First-principles data

Crystal, Case, Theory, Remark, Result
the reaction SiCl3OCH(CH3)2* → CH3CH(CH3)O* + SiCl3* on Si-terminated C49-TiSi2(021) (axes a < c < b), -, harmonic transition-state theory on rev-vdW-DF2, "this method missed its lab check on barriers; a lower path, on which other bonds change too, may exist", "lg(k_fwd/s⁻¹) at 200 °C -2.8; lg(k_fwd/s⁻¹) at 300 °C -0.3; lg(k_fwd/s⁻¹) at 400 °C 1.4; log10(k_rev/s⁻¹) at 300 °C, per site at unit coverages -8.4; log10 of the reaction probability per gas-surface collision at 300 °C -13.0"
the reaction CH2C(C)O* → CH2CO* + C* on Rh(111), -, harmonic transition-state theory on rev-vdW-DF2, this method missed its lab check on barriers, "lg(k_fwd/s⁻¹) at 200 °C 8.3; lg(k_fwd/s⁻¹) at 300 °C 9.3; lg(k_fwd/s⁻¹) at 400 °C 10.0; log10(k_rev/s⁻¹) at 300 °C, per site at unit coverages 6.0"
SiH3Cl* ⟶ SiH2Cl* + H* at the Ni-terminated (100) facet of δ-phase Ni2Si (lattice constants b < a < c), -, harmonic transition-state theory on r2SCAN+rVV10//rev-vdW-DF2, the same calculation in rev-vdW-DF2 missed its lab check on barriers; it probably has a faster way to split, "lg(k_fwd/s⁻¹) at 200 °C 12.9; lg(k_fwd/s⁻¹) at 300 °C 13.0; lg(k_fwd/s⁻¹) at 400 °C 13.0; log10(k_rev/s⁻¹) at 300 °C, per site at unit coverages 8.3; log10 of the reaction probability per gas-surface collision at 300 °C 0.0"
PFO* dissociation to PF* + O* at the (110) surface of molybdenum, -, harmonic transition-state theory on r2SCAN+rVV10//rev-vdW-DF2, the same calculation in rev-vdW-DF2 missed its lab check on barriers, "lg(k_fwd/s⁻¹) at 200 °C 8.1; lg(k_fwd/s⁻¹) at 300 °C 9.0; lg(k_fwd/s⁻¹) at 400 °C 9.6; log10(k_rev/s⁻¹) at 300 °C, per site at unit coverages -4.9"
*SiH3N(CH3)2 → *N(CH3)2 + *SiH3 on the Si-terminated (111) facet of CoSi2, -, harmonic transition-state theory on optB88-vdW//rev-vdW-DF2, "the same calculation in rev-vdW-DF2 missed its lab check on barriers; the surface itself rearranges; only an estimate, as no saddle converged", "lg(k_fwd/s⁻¹) at 200 °C 5.5; lg(k_fwd/s⁻¹) at 300 °C 6.8; lg(k_fwd/s⁻¹) at 400 °C 7.7; log10(k_rev/s⁻¹) at 300 °C, per site at unit coverages 2.9; log10 of the reaction probability per gas-surface collision at 300 °C -3.0"
Mo(NH)I3* → Mo(NH)I2* + I* on the Mo/N-terminated β-Mo2N(001) surface, -, harmonic transition-state theory on r2SCAN+rVV10//rev-vdW-DF2, the same calculation in rev-vdW-DF2 missed its lab check on barriers; the program warned about an electronic state, "lg(k_fwd/s⁻¹) at 200 °C 12.5; lg(k_fwd/s⁻¹) at 300 °C 12.4; lg(k_fwd/s⁻¹) at 400 °C 12.4; log10(k_rev/s⁻¹) at 300 °C, per site at unit coverages 5.9"
the reaction COOH* → CO2* + H* on Si-terminated Mo3Si(110), -, harmonic transition-state theory on rev-vdW-DF2, this method missed its lab check on barriers, "lg(k_fwd/s⁻¹) at 200 °C 4.6; lg(k_fwd/s⁻¹) at 300 °C 6.0; lg(k_fwd/s⁻¹) at 400 °C 7.0; log10(k_rev/s⁻¹) at 300 °C, per site at unit coverages 6.1"
reaction Al(acac)* → Al* + acac* on Al/Sc-terminated Al3Sc(111), acac: acetylacetonate, harmonic transition-state theory on optB88-vdW//rev-vdW-DF2, the same calculation in rev-vdW-DF2 missed its lab check on barriers; DFT didn't follow the whole path, "lg(k_fwd/s⁻¹) at 200 °C 4.3; lg(k_fwd/s⁻¹) at 300 °C 5.6; lg(k_fwd/s⁻¹) at 400 °C 6.5; log10(k_rev/s⁻¹) at 300 °C, per site at unit coverages 4.6"